Calculated properties

Formula	Space group	System	Method	Remark	Electron affinity [eV]
AlSiP₃	Pnma, #62	(001)-oriented surface, thickness t = 12.1 Å	PBEsol	-	4.69
Sc2Te3	Immm	(010) surface, 8.7 Å film	vdW-DF-cx	-	4.29
Ca₂CdO₃	-	(001) thin film, thickness ≈ 10 Å, indexed as {110} in the underlying cubic cell, Sr substituted for the outermost Ca	HSEsol	-	1.09
HoH3O3	P63/m	(0001) surface, 3.5 Å film	HSE03	-	1.20
Li4SrAs2	R-3m	(11-20) surface, 10.9 Å film	r2SCAN	-	2.60
Ga₃PAs₂	Cc, #9	(010)-oriented surface, thickness t = 11.8 Å	HSE06	-	3.86
HgGeS	P3m1	(11-20) surface, 8.9 Å film	r²SCAN+SOC	-	4.44
CdZnSeTe	Cc	(010) surface, 17.2 Å film	PBEsol	-	4.17
In₂GaPSb₂	I-4m2, #119	(100)-oriented surface, thickness t = 4.4 Å	mBEEF	-	4.03
Hg4ZnSe2Te3	R3m	(11-20) surface, 6.6 Å film	r2SCAN	-	4.17
Y₂CF₂	P-3m1, #164	(11-20)-oriented surface, thickness t = 7.3 Å	r²SCAN+D3(BJ)	-	1.60
In3GaSe3S	-	neutral Se-on-S antisite in a sheet, 32-atom cell	HSE06	doubtful	4.14
Hf2Zr3S7Se3	-	Ti substituting for Hf (next to 2 S and 4 Se) in a sheet, 1 in 4	r2SCAN	-	5.32
MgSnAt₄	-	neutral Va_At center (next to 1 Mg and 2 Sn) in a sheet, simulation box of 36 atoms	rMS-RPBEl	-	3.86
Cs₂Al₂P₂S	C2/m, #12	(010)-oriented surface, thickness t = 4.0 Å	r²SCAN+SOC	-	1.27
MnS2O6F2	P-3	sheet, 2 layers	r²SCAN+D3(BJ)	-	2.33
NaAg2Cl3	I4/mmm	(001) surface, 16.4 Å film	r²SCAN+rVV10	-	3.93
InGaSeTe	P6₃mc, #186	two-dimensional structure, 2-layer-thick film	rVV10	doubtful	5.01
ordered SrSe₀.₈Te₀.₂	I4/m, #87	(100)-oriented surface, thickness t = 9.9 Å	r2SCAN	-	2.03
CuSn₂As₃	Cc, #9	(010)-oriented surface, thickness t = 12.4 Å	HSE06	-	4.54
La2Zr2O5Te2	I4/mmm	(101) surface, 12.2 Å film	r2SCAN	-	1.95
YScCSe	R3m, #160	(11-20)-oriented surface, thickness t = 3.6 Å	EV93	-	2.17
Rb2CdFCl3	Immm	(010) surface, 12.9 Å film	HSE06	-	2.30
fluorite CaF₂	-	(311)-oriented surface, thickness t = 6.5 Å	PBEsol	-	1.81
SrMg2P2	P-3m1	(11-20) surface, 8.6 Å film	HSE06	-	2.44
Cd₃ZnS₃Se	Cm, #8	(010)-oriented surface, thickness t = 8.1 Å	PBEsol	-	4.14
YInSe3	P21/m	(010) surface, 4.1 Å film	PBEsol	-	4.09
CaTiF₆	Fm-3m, #225	(001)-oriented surface, thickness t = 4.1 Å	r²SCAN+D3(BJ)	-	4.34
TlOCl	Pmmn, #59	two-dimensional structure, 3-layer-thick film	rVV10	-	7.08
Sc₃AuO₆	P-1, #2	(100)-oriented surface, thickness t = 12.7 Å	r2SCAN	-	3.54
MnS₆F₂	C2/m, #12	two-dimensional structure, 2-layer-thick film	r²SCAN+D3(BJ)	not the ground state	4.08
AgZnVO₄	I-4, #82	(100)-oriented surface, thickness t = 5.1 Å	HSE06	-	3.94